Computed values

Within DFT (PBEsol), Fe3Co2Pt4Ni in Pmm2, #25 is found to have an E_form of -0.1 eV per atom. Within PET-OMat-S (machine-learned potential), Ga2Al6N4Sb3As in Cm is found to have an E_form of -0.4 eV per atom. Co4Pt5Cu in P4/mmm, #123 was studied in r²SCAN+rVV10 (remark: doubtful: it includes the strain energy of another functional's geometry), where its E_form equals -0.2 eV per atom. Within WC, ReGaSi in P4/nmm (remark: doubtful: it includes the strain energy of another functional's geometry) is found to have an E_form of -0.3 eV per atom. Within BLYP, Ta2AsP in Cm, #8 (remark: doubtful: it includes the strain energy of another functional's geometry) is found to have an E_form of -0.5 eV per atom. Sn3TeO4Br2 in Amm2, #38 was studied in HSE06 hybrid DFT, where its E_form equals -1.0 eV per atom. NaLiMgZrSe4 in P2/m, #10 was studied in HSE06 hybrid DFT, where its E_form equals -1.4 eV per atom. Within vdW-DF-C09, MgCu4P2 in P42/mnm, #136 (remark: doubtful: it includes the strain energy of another functional's geometry) is found to have an E_form of -0.2 eV per atom. Sr6Hg4Sn3Ge in C2, #5 was studied in DFT-LDA (remark: doubtful: it includes the strain energy of another functional's geometry), where its E_form equals -0.7 eV per atom. Within r2SCAN meta-GGA, Mn2CrCGe in I4/mcm, #140 (remark: doubtful: it includes the strain energy of another functional's geometry) is found to have an E_form of 0.0 eV per atom. TiCo2Ni3Al4 in P4mm was studied in DFT (PBEsol), where its E_form equals -0.6 eV per atom. Within HSE06 hybrid DFT, CdHg3Te4 in I-42m, #121 is found to have an E_form of -0.4 eV per atom. Within r2SCAN meta-GGA, Lu2O2Se in P63/mmc, #194 is found to have an E_form of -3.4 eV per atom. Within BEEF-vdW, Mo2Co3Si4 in Imm2, #44 (remark: doubtful: it includes the strain energy of another functional's geometry) is found to have an E_form of -0.3 eV per atom. FeCoNi in Pnma was studied in HSE06 hybrid DFT (remark: doubtful: it includes the strain energy of another functional's geometry), where its E_form equals 0.0 eV per atom. Within TM, HfV2O7 in Pa-3 (remark: doubtful: it includes the strain energy of another functional's geometry) is found to have an E_form of -2.7 eV per atom.